the Σ3 (112) symmetric tilt grain boundary about [1-10] in b.c.c. W (pulled along its normal at 0 K with the lateral lattice held, 20-site bicrystal 2.7 Å across at its narrowest with boundaries 13 Å apart) was studied in r2SCAN (remark: not checked against measurements; too small to tell from the scatter between runs), where its fractional change in ideal strength under tension relative to the perfect lattice pulled identically in its smallest cell equals -4.3 %.